Computed values

When the reaction Ru(EtCp)(dmpd)* → Ru(dmpd)* + (EtCp)* on Ru(0001) precovered with 10.1 H per nm² (1.59 nm² cell, dmpd: 2,4-dimethylpentadienyl) is calculated with rev-vdW-DF2 (remark: this method missed its lab check on clean surfaces' barriers; the layer rearranges into a higher form than its reference, and a lower one may exist; the search may have missed a lower arrangement of the layer; any barrier to entering the layer is left out; DFT didn't follow the whole path; the saddle is mainly another motion than the bond's breaking), the transition-state energy relative to the gas-phase reactant is 0.24 eV. We ran optB88-vdW//rev-vdW-DF2 on the reaction NH3* → NH2* + H* on Ir(111) precovered with 1.9 (EtCp) per nm² (1.61 nm² cell) (remark: the same calculation in rev-vdW-DF2 missed its lab check on clean surfaces' barriers; any barrier to entering the layer is left out) and found that its transition-state energy relative to the gas-phase reactant is 0.30 eV. We ran r2SCAN+rVV10//rev-vdW-DF2 on the reaction H2* → 2 H* on Al-terminated θ-CuAl2(001) precovered with 9.6 Cl per nm² (slab cell with a surface area of 1.46 nm²) (remark: the same calculation in rev-vdW-DF2 missed its lab check on clean surfaces' barriers; the layer has a lower arrangement that the search missed; the saddle has no imaginary mode on a rigid slab; the surface itself rearranges; may include a further rebuilding of the surface; DFT didn't follow the whole path) and found that its transition-state energy relative to the gas-phase reactant is 1.02 eV. We ran rev-vdW-DF2 on the formation of COOH* and H* from HCOOH* on the Mo(110) slab with Cp preadsorbed at a surface density of 2.3 nm⁻² (slab cell with a surface area of 1.75 nm²) (remark: this method missed its lab check on clean surfaces' barriers; any barrier to entering the layer is left out) and found that its transition-state energy relative to the gas-phase reactant is -1.32 eV. When SiH4(ads) → SiH3(ads) + H(ads) on MoSi2(112) (tetragonal, Si termination, F precoverage 14.5 nm⁻²) (slab cell with a surface area of 1.24 nm²) is calculated with r2SCAN+rVV10//rev-vdW-DF2 (remark: the same calculation in rev-vdW-DF2 missed its lab check on clean surfaces' barriers; the layer has a lower arrangement that the search missed; the barrier may be too high, as the path starts above the reactants' lowest state; the saddle has no imaginary mode on a rigid slab; the surface itself rearranges; the layer rearranges into a higher form than its reference, and a lower one may exist; may include a further rebuilding of the surface), the transition-state energy relative to the gas-phase reactant is 0.66 eV and the change in apparent activation energy relative to the clean surface, both measured from the gas phase is 0.50 eV. We ran RPBE//rev-vdW-DF2 on the reaction Rh(acac)(cod)* → Rh(CH3C(O)CHC(CH2)O)(cod)* + H* on Rh(111) precovered with 10.2 H per nm² (1.57 nm² cell, acac: acetylacetonate, cod: 1,5-cyclooctadiene) (remark: any barrier to entering the layer is left out) and found that its transition-state energy relative to the gas-phase reactant is 1.56 eV. We ran RPBE//rev-vdW-DF2 on Cl loss from SiCl3CH3* to give SiCl2CH3* and Cl* on Si-terminated C49-TiSi2(021) (a axis shortest, b axis longest) and found that its transition-state energy relative to the gas-phase reactant is 1.46 eV. We ran RPBE//rev-vdW-DF2 on Al(Me-amd)(C2H5)2* dissociation into Al(Me-amd)(C2H5)* and C2H5* on Al/Ni-terminated NiAl(110) (Me-amd: N,N'-dimethylacetamidinate) and found that its transition-state energy relative to the gas-phase reactant is 0.80 eV.